Au substituting for Ru in RuPdGa2 [Fm-3m] (1 in 8) was studied in r2SCAN+rVV10, where its DOS near EF (about ±0.4 eV) equals 0.462 states/eV per atom.
Within BEEF-vdW, Fe(Mn) in Na2MnGeO4 [Pc] (1 in 4) is found to have a total magnetic moment per cell of 19.07 μB and a maximum atom-resolved spin moment of 4.392 μB.
Cd5STe4(100) [I-4m2] (9.0 Å film) was studied in GGA-PBEsol, where its IP equals 5.29 eV.
Ir5Rh4(100) [I4/mmm] (12.1 Å film) was studied in optB88-vdW, where its DOS near EF (about ±0.2 eV) equals 1.257 states/eV per atom.
Within HSE, Ge substituting for C in Mn2FeGaC [P2/m] (1 in 6) is found to have a DOS near EF (about ±0.4 eV) of 0.312 states/eV per atom, a spin polarisation in the vicinity of the Fermi level of -17.65 %, a total magnetic moment per cell of 56.55 μB and a maximum atom-resolved spin moment of 3.812 μB.
When Nb3Te4 (P63/m) is measured, a = 10.671, c = 3.647 Å. Nb3Te4 [P63/m] was studied in r²SCAN, where its a-axis length equals 10.80 Å, its unit cell dimension c equals 3.665 Å, its crystallographic density Dx equals 7.082 g/cc, its mean NN distance equals 2.806 Å and its mean bond length at the Nb site for 8-fold coordination equals 2.892 Å.
Ge substituting for Ni in Fe2IrCo2NiGa2 [P-4m2] (1 in 4) was studied in GGA-PBEsol, where its DOS near EF (about ±0.4 eV) equals 0.828 states/eV per atom, its spin polarisation in the vicinity of the Fermi level equals -48.30 %, its total magnetic moment per cell equals 34.95 μB and its maximum atom-resolved spin moment equals 2.852 μB.
Within r2SCAN+D4, C(Se) (3-fold site) in laitakarite (Bi4Se3) (1 in 12) is found to have a substitution energy E_sub of 4.66 eV.
Lu(Nb) in ferroelectric lithium niobate [R3c] (1 in 8) was studied in r²SCAN, where its substitution energy E_sub equals 3.67 eV.
Ta3NbAs4Se4 [C2] was studied in r²SCAN (remark: doubtful: the cell and its end members may not have kept one structure), where its energy relative to the composition-weighted average of TaAsSe and NbAsSe in their Immm forms equals -1.025 meV atom⁻¹.
As3PTe6 [Cm] was studied in r2SCAN+D3(BJ), where its B0 equals 29 GPa.
Te(Se)[0] (site 2 of 2) in PtSeTe [C2/m] (36-atom cell, from the pure elements) was studied in rVV10, where its ΔEf equals 0.00 eV.
A 2D form of GeAs2Te4 [R-3m] (1 layer) was studied in HISS, where its calculated Eg (direct) equals 0.936 eV and its directionally averaged hole effective mass (harmonic mean) equals 0.143 m_e.
Within SevenNet-0 (machine-learned potential), P(S) (site 6 of 8) in Ta2WVS8 [P3m1] (1 in 24) (remark: doubtful: it includes the strain energy of another functional's geometry) is found to have a substitution energy E_sub of 0.86 eV.
Au3Ag2(110) [P4/m] (4.5 Å film) was studied in GGA-PBEsol, where its workfunction equals 4.74 eV.
The (10-11) surface of YAgSSe [R-3m] (11.2 Å film) was studied in HISS, where its calculated Eg (direct) equals 2.577 eV.
Within r²SCAN, a neutral Al interstitial in YGa4Al [Pmma] (48-atom cell, from the pure elements) (remark: doubtful: it includes the strain energy of another functional's geometry) is found to have a ΔEf of 0.00 eV.
La5RuSe4 [I4/m] was studied in rMS-RPBEl (remark: doubtful: it includes the strain energy of another functional's geometry), where its formation energy equals -1.59 eV/atom.
Sc3Ru2PdIn3(10-10) [P-62m] (6.6 Å film) was studied in GGA-PBEsol, where its workfunction equals 3.73 eV.
Within PET-OMat-S (machine-learned potential), CdZn3S2Se2 [Cm] is found to have a formation energy of -0.72 eV/atom.
Pb5Sn2Se7 [C2/m] was studied in GGA-PBEsol, where its a-axis length equals 13.55 Å, its unit cell dimension b equals 6.061 Å, its unit cell dimension c equals 9.585 Å, its crystallographic density Dx equals 7.781 g/cc, its mean NN distance equals 3.001 Å and its interaxial angle β in the conventional cell equals 98.15 degrees.
Within GGA-PBEsol, W4Rh5Zn(101) [P4/mmm] (5.4 Å film) is found to have a calculated bandgap of 0.00 eV.
Within BLYP, Ca3Mg2In2 [Immm] is found to have a volume per atom of 30.4 A^3/atom.
A neutral Co-on-Ge antisite in Co6BGe2 [P-62m] (27-atom cell) was studied in HSE, where its total magnetic moment per cell equals 29.31 μB and its maximum atom-resolved spin moment equals 1.879 μB.